Simulation summary

harmonic transition-state theory on RPBE//rev-vdW-DF2 predicts that the reaction SiI2* → SiI* + I* on Si-terminated PtSi(011) (axes b < a < c) has a log10 of the forward rate constant in s⁻¹ at 200 °C of 12.7, a log10 of the forward rate constant in s⁻¹ at 300 °C of 12.6, a log10 of the forward rate constant in s⁻¹ at 400 °C of 12.6, a log10 k_b (s⁻¹ per site, unit coverages) at 300 °C of 7.4 and a log10 of the reactive sticking coefficient at 300 °C of 0.0.
harmonic transition-state theory on rev-vdW-DF2 predicts that CH3CCH_ads → CH2CCH_ads + H_ads on silicon-terminated NiSi2(111) (remark: this method missed its lab check on barriers) has a log10 of the forward rate constant in s⁻¹ at 200 °C of 2.9, a log10 of the forward rate constant in s⁻¹ at 300 °C of 4.6, a log10 of the forward rate constant in s⁻¹ at 400 °C of 5.7, a log10 k_b (s⁻¹ per site, unit coverages) at 300 °C of 7.6 and a log10 of the reactive sticking coefficient at 300 °C of 0.0.
harmonic transition-state theory on r2SCAN+rVV10//rev-vdW-DF2 gives *Ti(NH)Cl3 + *H → *Ti(NH)Cl2 + *HCl on the mixed N/Ti-terminated TiN(100) surface (remark: the same calculation in rev-vdW-DF2 missed its lab check on barriers; only an estimate, as no saddle converged; a reactant or product has no intact minimum) a log10 of the site-normalized forward rate constant in s⁻¹ at unit coverages, 200 °C of -19.4, a log10 of the site-normalized forward rate constant in s⁻¹ at unit coverages, 300 °C of -13.5 and a log10 of the site-normalized forward rate constant in s⁻¹ at unit coverages, 400 °C of -9.3.
harmonic transition-state theory on rev-vdW-DF2 gives the dissociation of adsorbed PF into adsorbed F and P on Si-terminated tetragonal MoSi2(112) (remark: this method missed its lab check on barriers) a log10 of the forward rate constant in s⁻¹ at 200 °C of 8.7, a log10 of the forward rate constant in s⁻¹ at 300 °C of 9.5 and a log10 of the forward rate constant in s⁻¹ at 400 °C of 10.0.
harmonic transition-state theory on optB88-vdW//rev-vdW-DF2 gives the reaction MoO2(CH3)I* + H* → MoO2I* + CH4* on Mo(110) (remark: the same calculation in rev-vdW-DF2 missed its lab check on barriers; the saddle is only one stage's, and another may be higher; DFT didn't follow the whole path) a log10 of the site-normalized forward rate constant in s⁻¹ at unit coverages, 200 °C of 6.6, a log10 of the site-normalized forward rate constant in s⁻¹ at unit coverages, 300 °C of 7.9 and a log10 of the site-normalized forward rate constant in s⁻¹ at unit coverages, 400 °C of 8.9.
harmonic transition-state theory on r2SCAN+rVV10//rev-vdW-DF2 predicts that formation of TiBr3* and C2H6* from Ti(C2H5)Br3* and H* on Al-terminated γ-TiAl(110) (remark: the same calculation in rev-vdW-DF2 missed its lab check on barriers; a much lower path may exist; the slab's lower magnetic state isn't used) has a log10 of the site-normalized forward rate constant in s⁻¹ at unit coverages, 200 °C of -1.3, a log10 of the site-normalized forward rate constant in s⁻¹ at unit coverages, 300 °C of 1.3 and a log10 of the site-normalized forward rate constant in s⁻¹ at unit coverages, 400 °C of 3.2.
harmonic transition-state theory on r2SCAN+rVV10//rev-vdW-DF2 gives the elementary step CH3CCC(CH3)O* → CH3CCCCH3* + O* at the Al/Rh-terminated (110) surface of RhAl (remark: the same calculation in rev-vdW-DF2 missed its lab check on barriers) a log10 of the forward rate constant in s⁻¹ at 200 °C of 1.9, a log10 of the forward rate constant in s⁻¹ at 300 °C of 3.8, a log10 of the forward rate constant in s⁻¹ at 400 °C of 5.1, a log10 k_b (s⁻¹ per site, unit coverages) at 300 °C of 4.5 and a log10 of the reactive sticking coefficient at 300 °C of 0.0.
harmonic transition-state theory on r2SCAN+rVV10//rev-vdW-DF2 gives the reaction acac* + N2H4* → Hacac* + NH2NH* on Ru(10-15) (Hacac: acetylacetone (enol), acac: acetylacetonate) (remark: the same calculation in rev-vdW-DF2 missed its lab check on barriers) a log10 of the site-normalized forward rate constant in s⁻¹ at unit coverages, 200 °C of 7.0, a log10 of the site-normalized forward rate constant in s⁻¹ at unit coverages, 300 °C of 8.0, a log10 of the site-normalized forward rate constant in s⁻¹ at unit coverages, 400 °C of 8.7 and a log10 k_b (s⁻¹ per site, unit coverages) at 300 °C of 9.1.
harmonic transition-state theory on r2SCAN+rVV10//rev-vdW-DF2 predicts that the reaction Ru(tmm)* → Ru(CH2C(CH)CH2)* + H* on Al-terminated RuAl(100) precovered with 1.9 tmm per nm² (1.07 nm² cell, tmm: trimethylenemethane) (remark: the same calculation in rev-vdW-DF2 missed its lab check on clean surfaces' barriers; the barrier may be too low, as DFT didn't follow the whole path; may be too fast, as any rise to the separated fragments isn't counted) has a log10 of the forward rate constant in s⁻¹ at 200 °C of -5.2, a log10 of the forward rate constant in s⁻¹ at 300 °C of -2.1 and a log10 of the forward rate constant in s⁻¹ at 400 °C of 0.1.
harmonic transition-state theory on rev-vdW-DF2 predicts that Ta(CH3O)3(NH3)* dissociation into Ta(CH3O)2(NH3)* + CH3O* on the nitrogen-terminated (10-11) surface of ε-TaN (remark: this method missed its lab check on barriers) has a log10 of the forward rate constant in s⁻¹ at 200 °C of 10.1, a log10 of the forward rate constant in s⁻¹ at 300 °C of 11.0, a log10 of the forward rate constant in s⁻¹ at 400 °C of 11.7 and a log10 k_b (s⁻¹ per site, unit coverages) at 300 °C of 4.5.
harmonic transition-state theory on r2SCAN+rVV10//rev-vdW-DF2 gives the surface reaction Al(N(CH3)2)Cl2(ads) → Al(N(CH3)2)Cl(ads) + Cl(ads) on aluminum-terminated Al3Ta(110) (remark: the same calculation in rev-vdW-DF2 missed its lab check on barriers) a log10 of the forward rate constant in s⁻¹ at 200 °C of 7.4, a log10 of the forward rate constant in s⁻¹ at 300 °C of 8.4, a log10 of the forward rate constant in s⁻¹ at 400 °C of 9.0, a log10 k_b (s⁻¹ per site, unit coverages) at 300 °C of 12.7 and a log10 of the reactive sticking coefficient at 300 °C of 0.0.
harmonic transition-state theory on r2SCAN+rVV10//rev-vdW-DF2 predicts that dissociation of adsorbed BHOC(CF3)(CHC(CF3)(O)) into adsorbed BOC(CF3)(CHC(CF3)(O)) and an adsorbed H atom on the (111) surface of Ir (remark: the same calculation in rev-vdW-DF2 missed its lab check on barriers; the barrier may be too low, as DFT didn't follow the whole path) has a log10 of the forward rate constant in s⁻¹ at 200 °C of 12.7, a log10 of the forward rate constant in s⁻¹ at 300 °C of 12.6, a log10 of the forward rate constant in s⁻¹ at 400 °C of 12.6 and a log10 k_b (s⁻¹ per site, unit coverages) at 300 °C of 5.7.